[r²SCAN+rVV10] PbGaI5 (P4/n): ΔEf = -0.6 eV per atom
[DFT-r2SCAN] Ga₂In₂Ba (I4/mmm): average volume per atom = 26 Å3/atom